compound & symmetry & method & result \\
\hline
BaMgGeS$_4$ & No. 82 & r²SCAN & density 3.24 g cm⁻³; ΔE vs. competing phases 42 meV atom⁻¹; E$_{coh}$ per atom 4.18 eV/atom \\
Os$_3$O$_3$Br$_4$Cl$_2$ & No. 71 & optB86b-vdW & density 6.92 g cm⁻³; ΔE vs. competing phases 6 meV atom⁻¹ \\
Cs$_2$SiTe$_4$ & No. 12 & r²SCAN+rVV10 & density 4.44 g cm⁻³; ΔE vs. competing phases -8 meV atom⁻¹; E$_{coh}$ per atom 3.09 eV/atom \\
BaPtH₂ & P4/mmm & r²SCAN & density 9.06 g cm⁻³; ΔE vs. competing phases 83 meV atom⁻¹; E$_{coh}$ per atom 3.73 eV/atom; total DOS at the Fermi energy 0.22 per eV per atom \\